First-principles data

4H-silicon carbide, Al_Si–Vac_C, 4H polytype, charge -2, spin 1/2, on the hexagonal site of Si and the quasi-cubic site of C, about Cs symmetry, nucleus: C with 4 Si at 1.89 to 1.90 Å, 4.82 Å from the atom with the most spin, mean of 2 alike
functional: r2SCAN on HSE06 geometries
remark: in a test radical the isotropic part was over 25% off the all-electron value
isotropic ¹³C hyperfine coupling constant: 2.83 MHz
dipolar ¹³C hyperfine coupling constant T (A∥ = a_iso + 2T): 0.26 MHz

silicon-I, Zn_Si–C_i, charge -1, spin 1/2, about C2v symmetry, nucleus: C with 2 Si at 1.79 to 1.80 Å and 1 Zn at 1.94 Å, part of the defect and with the most spin
functional: r2SCAN on HSE06 geometries
remark: a lower, rearranged state exists; in a test radical the isotropic part was over 25% off the all-electron value
isotropic ¹³C hyperfine coupling constant: 108 MHz
dipolar ¹³C hyperfine coupling constant T (A∥ = a_iso + 2T): 50.3 MHz

alpha-quartz SiO2 (P3221), C on O's site next to interstitial F, charge 0, spin 1/2, about C1 symmetry, nucleus: C with 1 F at 1.36 Å and 2 Si at 1.82 Å, part of the defect and with the most spin
functional: DD-PBE0 on HSE06 geometries
isotropic ¹³C hyperfine coupling constant: 87.4 MHz
dipolar ¹³C hyperfine coupling constant T (A∥ = a_iso + 2T): 75.4 MHz
site spin magnetisation (Voronoi-cell integration): 0.791 electrons

diamond (carbon), point defect O_C, charge +1, spin 1/2, about C3v symmetry, nucleus: C with 4 C at 1.54 to 1.55 Å, 2.52 Å from the atom with the most spin, mean of 6 alike
functional: hybrid DFT (HSE06)
isotropic ¹³C hyperfine coupling constant: 10.3 MHz
dipolar ¹³C hyperfine coupling constant T (A∥ = a_iso + 2T): 1.37 MHz
site spin magnetisation (Voronoi-cell integration): 0.009 electrons
N_s↑ − N_s↓ in the atom's PAW sphere: 0.002 electrons
integrated p spin density inside the atomic PAW sphere: 0.005 electrons

β-silicon nitride (No. 176), C_N–Vac_N, charge -1, spin 1/2, on the N site with 3 Si at a mean 1.73 Å and the N site with 3 Si at a mean 1.74 Å, about Cs symmetry, nucleus: C with 3 Si at 1.78 Å, part of the defect, 2.87 Å from the atom with the most spin
functional: r2SCAN on HSE06 geometries
remark: in a test radical the isotropic part was over 25% off the all-electron value
isotropic ¹³C hyperfine coupling constant: -0.99 MHz
dipolar ¹³C hyperfine coupling constant T (A∥ = a_iso + 2T): 0.90 MHz